When Mo solute atom at an Ru lattice site near the I1 SF on (0001) of ruthenium (Ru) (P63/mmc, hexagonal) is calculated with r²SCAN, the QTAIM charge of Mo in the site adjacent to the fault plane is 0.82 e, the dNN(Mo), site closest to fault plane is 2.681 Å, the Bader charge on Mo in the bulk-like region far from the fault is 0.85 e, the distance between Mo and its closest neighboring atom, far from the fault is 2.645 Å and the ΔV_rel at a site remote from the fault plane is 2.0 Å^3.

We ran r²SCAN-D4//PBE0-D3(BJ) on the gas-phase reaction MnCp(CO)2(NH3) → MnCp(CO)(NH3) + CO (remark: this method missed its lab check; a ground state's spin is unsure) and found that its ΔH_diss(298 K) of the bond is 203.9 kJ/mol.

When a Ga atom (neighbours O at 1.82, 1.84, 1.88 and 1.89 Å; nearest metal In at 2.79 Å; 4.7 Å from the defect) at an O vacancy (charge +1; the missing O was bonded to 3 In and 1 Ga; nearest metals In at 2.0 Å, In at 2.3 Å, In at 2.5 Å, Ga at 2.7 Å and Zn at 3.5 Å) in amorphous InGaZnO4 of low density (4.75 g/cm³) is calculated with r²SCAN (remark: not checked against measurements; a learned potential made the glass; this method's Ga and In couplings were 30 to 70% too small in two measured radicals; the isotropic part lacks core polarization; this form is never the stable one in HSE06), the isotropic ⁶⁹Ga hyperfine interaction A_iso is 76.4 MHz, the smallest-magnitude ⁶⁹Ga A-tensor principal value is 73.0 MHz, the intermediate-magnitude principal component of the gallium-69 hyperfine interaction is 73.8 MHz and the ⁶⁹Ga hyperfine tensor eigenvalue of greatest magnitude is 82.2 MHz.

When a Hf atom (in Cl3Hf; bonded to 3 Cl, and to 2 O of the surface) of the adsorbed product of the step O-H* + HfCl4 → O-HfCl3* + HCl on hydroxylated rutile SnO2(110), with 4.7 terminal OH and 4.7 bridging OH per nm² (0.78 nm⁻² coverage) is calculated with r²SCAN+rVV10 (remark: the product may have lower forms), the minimum Hf–Cl bond length is 2.32 Å, the maximum bond distance r_max(Hf–Cl) is 2.49 Å, the closest Hf–O contact distance to the surface is 1.89 Å, the d_max(Hf–O) to the surface is 2.15 Å and the vertical distance above the highest heavy atom of the adsorbate-free surface is 1.4 Å.

We ran r²SCAN on Pt at the Cu(111)/β-Si3N4(0001) coincidence interface (most compressed Cu site substituted (one solute per 0.50 nm²), 9:1 commensurate cells, misorientation 0°, Si3N4 strains -0.3% and -0.3%) (remark: not checked against measurements; an idealized interface, with no sites tried inside the Si3N4) and found that its solute binding energy relative to a substitutional site in bulk Cu, negative if bound is -0.10 eV.

We ran HSE06 on r²SCAN geometries on a Zn atom (bonded to 4 O; 3.87 Å from the defect) at an O vacancy holding two H (charge 0; as two H on metals; the missing O was bonded to 2 In and 1 Zn; nearest metals In at 2.1 Å, In at 2.1 Å, Zn at 2.2 Å, In at 3.2 Å and Zn at 3.2 Å) in In-Ga-Zn oxide (amorphous, 5:1:3 metal atomic ratio) (remark: such values missed their lab check; a learned potential made the glass) and found that its nuclear quadrupole coupling constant C_Q of ⁶⁷Zn is -31.6 MHz.

We ran HISS on a Si dangling bond (backed by three Si, a model of the Pb1 centre) with N in place of the Si near the interface of Si4O5N2 on Si(001) (1.1 Å into the Si from interface 2) (remark: one site in one model; shallow levels aren't counted) and found that its single stable charge state over the full range of EF in the Si gap is 0.00 e.

When an O atom (bonded to 1 In and 2 Ga; 3.58 Å from the defect) at an O vacancy holding one H (charge +1; as H on metal; the missing O was bonded to 2 In and 1 Ga; nearest metals Ga at 1.7 Å, In at 2.1 Å, In at 2.8 Å, Ga at 3.1 Å and Ga at 3.2 Å) in indium gallium oxide (amorphous, 1 In per 1 Ga) is calculated with LAK on r²SCAN geometries (remark: such values missed their lab check; a learned potential made the glass), the C_Q (e²qQ/h) of ¹⁷O is 4.08 MHz.

When the initial uptake of WF6 with no inhibitor on clean Mo(110) vs. amorphous SiO2 with 4.1 OH/nm² (under 10 Pa of precursor) is calculated with transition-state theory on rev-vdW-DF2//r²SCAN+rVV10 (no better than guessing on published processes) (remark: this method missed its lab check on sticking probabilities; first steps on ideal surfaces, not a film's selectivity; one patch of a glass that a learned potential made; the limits are for a further step that takes 1 s or no time; the slab has a lower form; this approach missed its lab check on selectivity; uptake on Mo(110) may be too high), the lower estimate of log10 of the relative uptake rate, Mo(110) vs. SiO2, at T = 550 °C is 4.7 and the upper limit of the log10 uptake-rate ratio Mo(110)/SiO2 at 550 °C is 6.4.

We ran r²SCAN on a B_Si center in tungsten disilicide (WSi2) (I4/mmm, tetragonal) (remark: not checked against measurements) and found that its ΔEf relative to the most stable B site (W-rich limit set by E_f = 0 for a native defect) is 0.00 eV, its ΔEf relative to the most stable B site (Si-rich limit set by E_f = 0 for a native defect) is 0.18 eV and its formation energy relative to the most stable B site, at the midpoint of the chemical potential range is 0.00 eV.

We ran RPBE ΔSCF on r²SCAN+rVV10 geometries on an Al atom (in C4H10AlO; bonded to O and C, and to 2 Mo of the surface) of reacted AlMe2(OiPr) (split into C4H10AlO (on Mo) and CH3 (on Mo)) on pristine Mo(110) (0.89 nm⁻² coverage) (remark: its lab check passed, but had no case like this; its calibration, in a metal, may not carry over; other products may be lower) and found that its Al 2p3/2 core-level binding energy (CLBE, Fermi-level reference, aligned to one measured peak) is 72.59 eV.

When an O dangling bond (backed by two Hf) with F in place of the O near the interface of amorphous HfO2 on monolayer WSe2 (distance from interface 1 into the amorphous HfO2: 1.1 Å) is calculated with HSE06+D3(BJ) (remark: one site in one model; shallow levels aren't counted), the charge state stable throughout the bandgap of single-layer WSe2 is 0.00 e.